{"compound": "Hg2Nb2O7", "space_group": "#227", "method": "HSE06", "theoretical smallest valence-to-conduction band separation at the same k-point [eV]": 2.69, "theoretical Eg^SOC [eV]": 1.99, "observed": "band gap 1.8 eV (n-type electrode)"}
{"compound": "Ba2Bi2O5", "space_group": "#14", "method": "HSE06", "theoretical smallest valence-to-conduction band separation at the same k-point [eV]": 2.95}